{"formula": "bare W(110) surface", "case": "reaction [C4H9S]* + WCl5 → Cl* + [C4H9S]WCl4 at a full inhibitor layer of butanethiol (bound by BuSH → C4H9S* + ½ H2; 6.1 per nm²), 1.48 nm² cell", "xc": "optB88-vdW//r²SCAN+rVV10", "remark": "not checked against measurements", "reaction energy (from the separated reactants to the adsorbed products) [eV]": 0.95}
{"formula": "bare (100) face of TiN", "case": "MoO2Cl2 adsorbed on a full inhibitor layer of 1-octanethiol (bound by OctSH → C8H17S* + ½ H2; 5.6 per nm²), less one molecule per cell,, 1.78 nm² cell, gas at 10 Pa", "xc": "transition-state theory on optB88-vdW//r²SCAN+rVV10", "remark": "not checked against measurements; the adsorbed precursor has a lower state, perhaps behind a barrier; the reference layer relaxed to a lower form; with estimated vibrations", "log10 of the equilibrium fractional coverage by the intact molecule, ignoring reactions (400 °C)": -9.2}
{"formula": "bare Cu(100) surface", "case": "bis(ethylcyclopentadienyl)ruthenium adsorbed, 1.01 nm² cell", "xc": "rev-vdW-DF2//r²SCAN+rVV10", "remark": "this method missed its lab check on desorption; crowded by its periodic images", "molecular adsorption energy (negative if bound) [eV]": -0.87}
{"formula": "methylated amorphous SiO2 (a model of SiOCH), with 2.8 Si-CH3 and 1.4 OH per nm²", "case": "reaction O-H* + Al(iBu)3 → O-Al(iBu)2* + isobutane (Al(iBu)3 = triisobutylaluminium) at a full inhibitor layer of (dimethylamino)trimethylsilane (bound by SiMe3(NMe2) + H* → SiC3H9* + C2H7N; 0.7 per nm²), 1.45 nm² cell", "xc": "r²SCAN+rVV10", "remark": "not checked against measurements; one patch of a glass that a learned potential made; the slab may have a lower form", "transition-state energy (relative to the separated reactants) [eV]": 0.63, "activation barrier (from the adsorbed state) [eV]": 1.46, "shift of the transition-state energy by the inhibitor (inhibited less uninhibited surface, each at its best site) [eV]": 1.63, "reaction energy (from the separated reactants to the adsorbed products) [eV]": -1.78, "reaction energy (from the separated reactants to the separated products) [eV]": -1.43}
{"formula": "amorphous HfO2 with 6.7 OH/nm²", "case": "reaction O-H* + ZrCl4 → O-ZrCl3* + HCl at a full inhibitor layer of butanethiol (bound by BuSH + OH* → C4H9S* + H2O; 3.3 per nm²), less one molecule per cell,, 1.19 nm² cell, gas at 10 Pa", "xc": "transition-state theory on ωB97M-V//r²SCAN+rVV10", "remark": "not checked against measurements; an unconfirmed saddle; one patch of a glass that a learned potential made; the separated products may be too high; with estimated vibrations", "log10 of the net rate per site in s⁻¹, ignoring competing reactions (150 °C)": 0.4, "log10 of the net rate per site in s⁻¹, ignoring competing reactions (250 °C)": 2.8, "log10 of the net rate per site in s⁻¹, ignoring competing reactions (350 °C)": 3.8}
{"formula": "bare Mo(110)", "case": "reaction MoF6 → MoF4* + F* + F* at a full inhibitor layer of 3-hexyne (bound by hexyne → C6H9* + ½ H2; 3.3 per nm²), 1.54 nm² cell", "xc": "r²SCAN+rVV10", "remark": "not checked against measurements; other bonds change too; the inhibitors move aside, over an unknown barrier", "reaction energy (from the separated reactants to the adsorbed products) [eV]": -1.88}
{"formula": "Si0.5Ge0.5(100)-(2×1), with one H on each dimer atom", "case": "tetrakis(ethylmethylamido)hafnium adsorbed, 1.22 nm² cell", "xc": "r²SCAN+rVV10", "remark": "not checked against measurements; crowded by its periodic images; one random arrangement of the alloy", "molecular adsorption energy (negative if bound) [eV]": -0.84}
{"formula": "bare Ru(0001) surface", "case": "reaction Ru(EtCp)2 → C14H17Ru* + H* (by C-H scission; Ru(EtCp)2 = bis(ethylcyclopentadienyl)ruthenium) at a full inhibitor layer of p-toluidine (bound by toluidine → C7H8N* + ½ H2; 1.9 per nm²), less one molecule per cell,, 1.57 nm² cell", "xc": "r²SCAN+rVV10", "remark": "not checked against measurements", "reaction energy (from the separated reactants to the adsorbed products) [eV]": -2.17}
{"formula": "NH2/NH-terminated amorphous Si3N4 (4.3 NH2/nm², 4.3 NH/nm²)", "case": "reaction N-[C6H12BO2]* + HfCl4 → N-HfCl3* + [C6H12BO2]Cl at a full inhibitor layer of pinacolborane (bound by HBpin + H* → BC6H12O2* + H2; 1.7 per nm²), less one molecule per cell,, 1.16 nm² cell, gas at 10 Pa", "xc": "transition-state theory on optB88-vdW//r²SCAN+rVV10", "remark": "not checked against measurements; its edge-sharing tetrahedra may be unusually reactive; one patch of a glass that a learned potential made; the slab has a lower form; with estimated vibrations", "log10 of the rate constant of the reaction from the adsorbed state in s⁻¹ (250 °C)": -9.8}
{"formula": "Ge(100)-2×1:H, with a single H on every dimer atom", "case": "SiHCl3 adsorbed, 1.28 nm² cell", "xc": "r²SCAN+rVV10", "change in the cell's dipole moment on adsorption (positive if its positive end points outward) [e Å]": 0.07, "zero-point correction to the adsorption energy [eV]": 0.01, "harmonic entropy of adsorption (250 °C, 1 bar) [J/(mol K)]": -153}
{"formula": "amorphous MoO3 with 4.1 OH per nm² (a model of molybdenum's native oxide), carrying the product of O-H* + MoCl5 → O-MoCl4* + HCl (with that O pulled off the surface)", "case": "reaction MoOCl4* + H2 → MoHCl4(OH)*, 1.46 nm² cell", "xc": "HSE06-D3(BJ)//r²SCAN+rVV10", "remark": "not checked against measurements; from a constrained structure, not a true saddle; one patch of a glass that a learned potential made; the precursor's own reaction is doubtful", "transition-state energy (relative to the separated reactants) [eV]": 2.20}